Q: What does MS2 give for BaMnAs (P4/nmm) (on the lattice of BaMnP)?
A: The electronic density of states near the Fermi level (within about 0.2 eV) is 0.541 states/eV per atom, the spin polarization around the Fermi energy is -34.84 % and the max. atomic spin moment ms is 2.059 μB.

Task: estimate the vdW-DF-C09 result for hexagonal Ti3Cu4SiGe (P-6, hexagonal) (on the lattice of Hf3Cu4SiGe).
Answer: electronic density of states near the Fermi level (within about 0.2 eV) 0.527 states/eV per atom